Crystal; Space group; Case; Method; Calculated lowest direct bandgap [eV]
monoclinic Ag₂CdGeTe₂Se₂; C2; biaxial ε∥ = +0.75%, (100) plane; TASK; 0.669